[r2SCAN+rVV10 with HSE06 band edges] molybdenite (molybdenum disulfide) [#194], Na-for-Mo substitution (remark: further charges may be stable): number of unpaired spins in charge state 0 = 1, number of unpaired spins in charge state -3 = 0.00
[r2SCAN with HSE06 band edges] KNb₃O₈ (potassium triniobate) [#63], Hf-for-Nb substitution, on the 4c site with fractional coordinates (0, 0.76, 0.25): number of unpaired spins in charge state +2 = 1, number of unpaired spins in charge state +1 = 0.00, number of unpaired spins in charge state 0 = 1, number of unpaired spins in charge state -1 = 0.00
[r2SCAN with HSE06 band edges] calcium ferrite-type magnesium aluminate [#62], native O interstitial (remark: further charges may be stable): number of unpaired spins in charge state +2 = 0.00, number of unpaired spins in charge state +1 = 1, number of unpaired spins in charge state 0 = 0.00, number of unpaired spins in charge state -2 = 0.00
[r2SCAN with HSE06 band edges] wollastonite (CaSiO3) [P-1], Li on Ca's site, site 2i at 0.03 0.25 0.01 (remark: further charges may be stable): number of unpaired spins in charge state 0 = 1, number of unpaired spins in charge state -1 = 0.00
[r2SCAN with HSE06 band edges] α-strontium cyanamide, La-for-Sr substitution: number of unpaired spins in charge state +1 = 0.00, number of unpaired spins in charge state 0 = 1, number of unpaired spins in charge state -1 = 0.00
[r2SCAN with HSE06 band edges] Ba3MgNb2O9 [P-3m1], Ba vacancy, site 2d at 1/3 2/3 0.33: number of unpaired spins in charge state +2 = 0.00, number of unpaired spins in charge state +1 = 1, number of unpaired spins in charge state 0 = 0.00, number of unpaired spins in charge state -1 = 1, number of unpaired spins in charge state -2 = 0.00
[r2SCAN with HSE06 band edges] Hf₃Y₄O₁₂ [#2], Y vacancy, 2i position, fractional coordinates 0.11, 0.13, 0.4: number of unpaired spins in charge state +1 = 2, number of unpaired spins in charge state 0 = 1, number of unpaired spins in charge state -1 = 0.00, number of unpaired spins in charge state -2 = 1, number of unpaired spins in charge state -3 = 0.00
[r2SCAN with HSE06 band edges] Rh2O3(II)-type alumina, Al vacancy: number of unpaired spins in charge state -2 = 1, number of unpaired spins in charge state -3 = 0.00
[r2SCAN with HSE06 band edges] wolframite-type gallium tantalate [#13], native Ga interstitial (remark: further charges may be stable): number of unpaired spins in charge state +3 = 0.00, number of unpaired spins in charge state +2 = 1, number of unpaired spins in charge state +1 = 0.00
[r2SCAN with HSE06 band edges] BaAuSF [Cmme], S on F's site (remark: further charges may be stable): number of unpaired spins in charge state 0 = 1, number of unpaired spins in charge state -1 = 0.00
[r2SCAN with HSE06 band edges] Sr₃B₂S₆ [#15], Si-for-B substitution: number of unpaired spins in charge state +1 = 0.00, number of unpaired spins in charge state 0 = 1, number of unpaired spins in charge state -1 = 0.00
[r2SCAN+rVV10 with HSE06 band edges] 1T-tin disulfide, Sn-on-S antisite defect (remark: further charges may be stable): number of unpaired spins in charge state +4 = 0.00, number of unpaired spins in charge state +2 = 0.00, number of unpaired spins in charge state 0 = 0.00, number of unpaired spins in charge state -1 = 1, number of unpaired spins in charge state -2 = 0.00